DFT results

Task: estimate the GGA-PBEsol result for Cs2TeF4Br2 (I4/mmm) (remark: doubtful).
Answer: m_h* (harmonic average over directions) 1.105 m_0

Q: What does BLYP give for tetragonal CsNaCdS2 (I-4m2)?
A: The m_h* (harmonic average over directions) is 0.982 m_0.

Q: What does GGA-PBEsol give for trigonal GaB2NP2 (P3m1)?
A: The m_h* (harmonic average over directions) is 0.373 m_0, the arithmetic mean of the Voigt and Reuss shear moduli is 131.8 GPa, the E_VRH is 313.1 GPa, the elastic constant C11 is 367.8 GPa and the elastic constant C12 is 70.82 GPa.

Q: What does GGA-PBEsol give for tetragonal RbNa2SbO4 (I-42m) (remark: doubtful)?
A: The m_h* (harmonic average over directions) is 3.248 m_0.

Q: What does r²SCAN+rVV10 give for orthorhombic Cu2MgTiS2Se2 (Fmm2)?
A: The m_h* (harmonic average over directions) is 0.942 m_0.

Task: estimate the WC result for tetragonal CaMgSe2 (P4/mmm).
Answer: m_h* (harmonic average over directions) 0.315 m_0

Task: estimate the DFT-LDA result for tetragonal KMg4SbBi2 (P4/mmm).
Answer: m_h* (harmonic average over directions) 0.292 m_0

Task: estimate the r²SCAN result for Rb2Pt (Fm-3m) (remark: doubtful).
Answer: m_h* (harmonic average over directions) 6.340 m_0